Simulation summary

the reaction HCHO* → HCO* + H* on Ru(0001) precovered with 0.6 cymene per nm² (1.59 nm² cell, cymene: p-cymene) was studied in r²SCAN+rVV10//rev-vdW-DF2 (remark: the same calculation in rev-vdW-DF2 missed its lab check on clean surfaces' barriers; any barrier to entering the layer is left out), where its transition-state energy referenced to the vapor-phase reactant equals -1.57 eV.